DFT results

With DFT-LDA, we obtain for a 3-layer stack of H-MoTe2 in AbA BcB CaC stacking (atomic planes listed from the bottom, A/B/C for anions and a/b/c for cations) (remark: not checked against measurements; the LDA lacks long-range dispersion) an interlayer binding energy (per interface) of 13.65 meV/Å².

With optB86b-vdW, we obtain for a stack of two identically oriented BN monolayers gliding from the Ab Bc to the Ab Ca arrangement (under -2% biaxial strain, stacking listed bottom to top, anions in uppercase) (remark: not checked against measurements; sensitive to the choice of valence shells) an interlayer binding energy of 24.61 meV/Å², a sliding barrier of 4.03 meV per unit cell, a sliding barrier per area of 0.769 meV/Å² and a peak interlayer shear stress of 269 MPa.

With DFT-LDA, we obtain for multilayer WSe2 (N = 4) with an AbA–CaC–AcA–CbC stacking arrangement (atomic planes listed from the bottom, A/B/C for anions and a/b/c for cations) (remark: not checked against measurements; the LDA lacks long-range dispersion) an interlayer binding energy (per interface) of 12.77 meV/Å².

With r2SCAN+rVV10, we obtain for a stack of α-In2Se3 (fourfold side down), α-In2Se3 (fourfold side down) and α-In2Se3 (fourfold side up) (bottom to top) in AbBcA BcCaB CbAaC stacking (atomic planes listed from the bottom, A/B/C for anions and a/b/c for cations) (remark: not checked against measurements; rough, as the gap is nearly or fully closed) an interlayer binding energy (per interface) of 16.03 meV/Å², an electrostatic potential step (vacuum above minus below) of -1065.5 mV and an out-of-plane 2D polarization (positive upward) of -9.434 pC/m.

Calculations on a parallel bilayer of MoS2 sliding from AbA BcB to AbA CaC stacking (at +4% biaxial strain, sites lettered from the bottom, anions in capitals) with rev-vdW-DF2 (remark: not checked against measurements; sensitive to the choice of valence shells) yield an interlayer binding energy of 22.06 meV/Å², a sliding barrier of 18.83 meV per unit cell, a sliding barrier per area of 2.009 meV/Å² and a peak interlayer shear stress of 536 MPa.

With optB86b-vdW, we obtain for an antiparallel bilayer of GaS on H-MoTe2 sliding from AbA BaaB to AbA CbbC stacking (stacking listed bottom to top, anions in uppercase, layers strained to a common in-plane lattice constant) (remark: not checked against measurements; sensitive to the choice of valence shells) an interlayer binding energy (in AbA BaaB stacking) of 21.41 meV/Å², a sliding barrier (out of AbA BaaB stacking) of 20.55 meV per unit cell, a sliding barrier per area (out of AbA BaaB stacking) of 1.878 meV/Å², a sliding barrier (out of AbA CbbC stacking) of 8.18 meV per unit cell and a peak interlayer shear stress (out of AbA BaaB stacking) of 398 MPa.

Calculations on a parallel bilayer of SnS2 sliding from AbC AbC to AbC BcA stacking (atomic planes listed from the bottom, A/B/C for anions and a/b/c for cations) with DFT-LDA (remark: not checked against measurements; the LDA lacks long-range dispersion) yield an interlayer binding energy (in AbC AbC stacking) of 11.11 meV/Å².

Calculations on an R-type WS2 homobilayer switching from AbA BcB to AbA CaC stacking by interlayer sliding (under +1% biaxial strain, stacking listed bottom to top, anions in uppercase) with rev-vdW-DF2 (remark: not checked against measurements; sensitive to the choice of valence shells) yield an interlayer binding energy of 22.08 meV/Å², a sliding barrier of 15.94 meV per unit cell, a sliding barrier per area of 1.796 meV/Å² and a peak interlayer shear stress of 493 MPa.

Calculations on a parallel bilayer van der Waals heterostructure of SnSe2 on HfSe2 undergoing interlayer sliding from AbC AbC to AbC BcA (stacking listed bottom to top, anions in uppercase, layers strained to a common in-plane lattice constant) with optB86b-vdW (remark: not checked against measurements; sensitive to the choice of valence shells) yield an interlayer binding energy (in AbC AbC stacking) of 21.50 meV/Å², a sliding barrier (out of AbC AbC stacking) of 26.04 meV per unit cell, a sliding barrier per area (out of AbC AbC stacking) of 2.108 meV/Å², a sliding barrier (out of AbC BcA stacking) of 6.47 meV per unit cell and a peak interlayer shear stress (out of AbC AbC stacking) of 401 MPa.

Calculations on a bilayer of WSSe (Se-W-S from the bottom) on MoSe2 sliding from AbA BcB to AbA CaC stacking (sites lettered from the bottom, anions in capitals, strained to a common lattice) with DFT-LDA (remark: not checked against measurements; the LDA lacks long-range dispersion) yield an interlayer binding energy (in AbA CaC stacking) of 12.57 meV/Å².

With optB86b-vdW, we obtain for a stack of α-In2Se3-type Ga2Se3 (fourfold side up), α-In2Se3-type Ga2Se3 (fourfold side up) and α-In2Se3-type Ga2Se3 (fourfold side down) (bottom to top) in AcBbA BaCcB CaAbC stacking (atomic planes listed from the bottom, A/B/C for anions and a/b/c for cations) (remark: not checked against measurements; rough, as the gap is nearly or fully closed) an interlayer binding energy (per interface) of 19.26 meV/Å², an electrostatic potential step (vacuum above minus below) of 703.3 mV and an out-of-plane 2D polarization (positive upward) of 6.227 pC/m.

With r2SCAN+rVV10, we obtain for ML InSe atop polar ML α-In2Se3 (1×1 polar layer strained to the 1×1 InSe lattice, with its polarization and tetrahedrally coordinated side toward the overlayer) (remark: not checked against measurements) an interlayer binding energy of 14.89 meV/Å², an interlayer spacing between the facing atomic planes of 3.100 Å, an electrostatic potential step (vacuum above minus below) of 1.363 V and an electron transfer from the polar layer to InSe of 0.22 ×10¹² cm⁻².